First-principles data

AlAsO3 (space group Pnma) by rev-vdW-DF2 => crystallographic density D_x 5.01 g/cm^3, energy above the lowest-energy combination of other phases 182 meV per atom
HoNiGa2 (space group Cmcm) by r²SCAN => crystallographic density D_x 8.98 g/cm^3, energy above the lowest-energy combination of other phases -34 meV per atom, Fermi-level density of states 0.36 per eV per atom
GdInO3 (space group P63cm) by r2SCAN+rVV10 => crystallographic density D_x 7.45 g/cm^3, energy above the lowest-energy combination of other phases -5 meV per atom, cohesive energy 5.94 eV/atom
NaBa7Nb4V4O24 (space group Cm) by HSE06 => crystallographic density D_x 6.23 g/cm^3, energy above the lowest-energy combination of other phases 22 meV per atom
SiSe (space group Cmc21) by r²SCAN => crystallographic density D_x 3.47 g/cm^3, energy above the lowest-energy combination of other phases 54 meV per atom, cohesive energy 3.94 eV/atom
TbAlSi2O7 (space group P21/c) by r2SCAN+rVV10 => crystallographic density D_x 5.00 g/cm^3, energy above the lowest-energy combination of other phases -9 meV per atom
ScMnGe (space group P-62m) by r²SCAN => crystallographic density D_x 5.53 g/cm^3, energy above the lowest-energy combination of other phases -48 meV per atom, cohesive energy 4.39 eV/atom, Fermi-level density of states 0.61 per eV per atom
Hg8Cd3TiTe12 (space group P1) by r2SCAN+rVV10 => crystallographic density D_x 7.05 g/cm^3, energy above the lowest-energy combination of other phases 58 meV per atom, cohesive energy 2.14 eV/atom
MoRu4Al3 (space group I4/mmm) by r²SCAN => crystallographic density D_x 8.84 g/cm^3, energy above the lowest-energy combination of other phases -31 meV per atom, cohesive energy 5.83 eV/atom, Fermi-level density of states 0.31 per eV per atom
orthorhombic perovskite GdGaO3 by r2SCAN+rVV10 => crystallographic density D_x 8.21 g/cm^3, energy above the lowest-energy combination of other phases 8 meV per atom, cohesive energy 6.19 eV/atom
CaCdO2 (space group P4/mmm) by r²SCAN => crystallographic density D_x 5.74 g/cm^3, energy above the lowest-energy combination of other phases 2 meV per atom, cohesive energy 4.45 eV/atom
Li3Pt (space group Fm-3m) by r²SCAN => crystallographic density D_x 6.52 g/cm^3, energy above the lowest-energy combination of other phases 23 meV per atom, cohesive energy 3.01 eV/atom, Fermi-level density of states 0.30 per eV per atom
Mg2Ge3O8 (space group P4332) by r²SCAN => crystallographic density D_x 4.67 g/cm^3, energy above the lowest-energy combination of other phases 47 meV per atom, cohesive energy 5.09 eV/atom
Be15SnGe16P32 (space group P-4) by HSE06 => crystallographic density D_x 3.54 g/cm^3, energy above the lowest-energy combination of other phases 39 meV per atom
Er2FeGa8 (space group P4/mmm) by r²SCAN => crystallographic density D_x 8.13 g/cm^3, energy above the lowest-energy combination of other phases 9 meV per atom, Fermi-level density of states 0.32 per eV per atom
Ca6Ge2O (space group P21/c) by r²SCAN => crystallographic density D_x 2.96 g/cm^3, energy above the lowest-energy combination of other phases 65 meV per atom, cohesive energy 3.71 eV/atom
Dy2InTe (space group Cmcm) by r²SCAN => crystallographic density D_x 8.31 g/cm^3, energy above the lowest-energy combination of other phases -25 meV per atom, Fermi-level density of states 0.45 per eV per atom